DFT results

compound  space group  system  theory  remark  result
Sc3InAl3N7  Cm  Pb-on-Sc substitution (Pb_Sc) (site 3 of 3), substituted fraction x = 1/9  HISS  doubtful: the cells may differ in a second way, such as a distortion that only some of them made, so their differences needn't come from the stated change  calculated maximum gap around the Fermi energy 1.531 eV; calculated energy separation between the highest filled and lowest empty states 1.111 eV
CrB-type nickel monoboride  -  (001) slab, 8.9 Å thick layer  r2SCAN meta-GGA  -  E_surf 2.67 J m-2
Ta2RuCoSi2  R-3m  neutral H interstitial, 24-atom cell  r2SCAN meta-GGA  -  maximum host-atom displacement Δr_max 0.141 Å
La2Cr2CSi2  I4/mmm  -  HSE06 hybrid DFT  doubtful: it includes the strain energy of another functional's geometry  formation enthalpy -0.20 eV/atom
BaAlGaSe4  Ama2  -  DFT (PBEsol)  -  average high-frequency dielectric constant 5.891; long-wavelength index of refraction (isotropic average) 2.427
CaCuAl  I4/mmm  (100) surface, 6.5 Å film  MS0  doubtful: it includes the strain energy of another functional's geometry  E_surf 0.93 J m-2
Au3Cu7  C2/m  (100) slab, 6.6 Å thick layer  HSEsol  doubtful  vacuum work function 4.67 eV
MgS (magnesium monosulfide)  P42/mnm  P-on-S substitution (P_S), substituted fraction x = 1/16  DFT (PBEsol)  -  net μ_spin per cell 0.999 μB; maximum spin magnetic moment on a single atom 0.307 μB
Ca2Ir4NiP3  P-4m2  -  HISS  -  density of electronic states g(E) within roughly 0.4 eV on either side of the Fermi level 0.394 states/eV per atom
TiS3 (titanium trisulphide)  -  neutral Ti-on-S antisite (Ti_S) (3-fold site) in a sheet, supercell of 32 atoms, under titanium-rich conditions  HSE06 hybrid DFT  -  ΔEf -1.74 eV
Mg5Ni  P-62m  Ca-on-Mg substitution (Ca_Mg) (next to 10 Mg and 2 Ni), substituted fraction x = 1/30  SOGGA  -  density of electronic states g(E) within roughly 0.4 eV on either side of the Fermi level 0.447 states/eV per atom
WTiO4  Pmc21  -  r2SCAN meta-GGA  -  density of electronic states g(E) within roughly 0.4 eV on either side of the Fermi level 0.446 states/eV per atom